Computed values

crystal, symmetry, case, method, remark, result
polar Pca2₁ phase of Hf0.5Zr0.5O2 with 12.5 cat.% Al and 12.5 cat.% Ta, -, "stress-free, single Hf12Zr12Al4Ta4O64 special quasirandom structure, collective polarization reversal through the Pbcm intermediate with oxygen crossing the cation planes", GGA-PBEsol, not checked against measurements, "switching barrier 142.7 meV per formula unit; energy of the reversed state relative to the start, with the dopants left in place 2.8 meV per formula unit; spontaneous polarization (half the charge switched along c) 80.6 μC/cm²"
gaseous Si(O)MeCl, -, name: chloro(methyl)oxosilicon, binary-encounter-Bethe (BEB) theory on Hartree-Fock orbitals with an ωB97M-V threshold, not checked against measurements, "electron-impact ionization rate coefficient (Maxwellian electrons, kT = 2 eV) 1.2e-16 m³/s; electron-impact ionization rate coefficient (Maxwellian electrons, kT = 3 eV) 1.2e-15 m³/s; electron-impact ionization rate coefficient (Maxwellian electrons, kT = 5 eV) 9.9e-15 m³/s; electron-impact ionization rate coefficient (Maxwellian electrons, kT = 10 eV) 6e-14 m³/s"
gas-phase reaction SbH2(NEt2) → SbH + HNEt2, -, -, CCSD(T)//PBE0-D3(BJ), not checked against measurements, reaction enthalpy at 298 K 67.5 kJ/mol
a 5-layer stack of BN in Ab Bc Ca Ab Ca stacking, -, "sites lettered from the bottom, anions in capitals", r²SCAN+rVV10, not checked against measurements, conduction band minimum relative to the vacuum above (at M) -1.215 eV; share of the conduction band minimum on layer 1 from the bottom 3 %; share of the conduction band minimum on layer 2 from the bottom 15 %; share of the conduction band minimum on layer 3 from the bottom 31 %; share of the conduction band minimum on layer 4 from the bottom 45 %; share of the conduction band minimum on layer 5 from the bottom 6 %
diamond cubic Si, Fd-3m, interstitial K, HSE, a lower state may be missing; this method missed its lab check, highest stable charge 1 e; lowest stable charge 0.00 e
electron-impact ion-pair formation from gas-phase SiH2ClBr giving SiH2Cl⁺ and Br⁻, -, -, PBE0-D3(BJ)//ωB97X-D3(BJ), not checked against measurements, thermochemical threshold energy at 0 K 8.63 eV
gaseous HfMe4, -, name: tetramethylhafnium, ωB97M-V//ωB97X-D3(BJ), -, change in the cation's energy on relaxing from the neutral's geometry -0.73 eV
polar orthorhombic (Pca21) HfO2 with Y on 6.25% of the cation sites and Ta on 6.25% of the cation sites, -, "(001) film at 0% biaxial strain, one quasi-random Hf28Y2Ta2O64 cell", r²SCAN+rVV10, -, effective coordination number of Y 6.8; mean bond length of Y 2.256 Å; effective coordination number of Hf 6.8; mean bond length of Hf 2.132 Å; effective coordination number of Ta 6.6; mean bond length of Ta 2.046 Å
fcc Cu(111) / Os2Al3-type Os2Al3(110) junction, -, "written bottom/top, 12:2 surface unit cells matched, mismatch strain up to 2.3%, each crystal twisted by 12° from the previous one (close-packed rows)", r²SCAN, this method missed its lab check; an idealized interface, work of adhesion (between the lower Cu and the upper Os2Al3) 3.17 J/m²
low-density a-InGaZnO4 (ρ = 4.75 g/cm³), -, "Zn atom (bonded to 4 O; 3.51 Å from the defect) at interstitial H (charge -1; as H on metal; nearest metals In at 1.8 Å, Ga at 2.7 Å, Zn at 2.8 Å, Ga at 3.1 Å and In at 3.3 Å)", HSE06 on r²SCAN geometries, "such values missed their lab check; a learned potential made the glass; usually not the lowest form at this charge; the sign means little, as η is near 1", quadrupole coupling C_Q of ⁶⁷Zn 30.6 MHz
Hf, "P6_3/mmc, #194", (10-12) coherent twin boundary, r²SCAN, rough, expansion normal to the fault -0.03 Å
amorphous In-Ga-Zn oxide (In:Ga:Zn = 5:1:3), -, "Zn atom (bonded to 3 O; to 4 O without the defect; 2.38 Å from the defect) at an O vacancy (charge +2; the missing O was bonded to 1 Ga and 2 Zn; nearest metals Zn at 2.4 Å, Ga at 2.5 Å, Zn at 2.7 Å, Zn at 3.0 Å and Zn at 3.4 Å)", r²SCAN, such values missed their lab check; a learned potential made the glass; includes a lasting rearrangement of the glass, quadrupole coupling C_Q of ⁶⁷Zn 56.9 MHz; field-gradient asymmetry η 0.16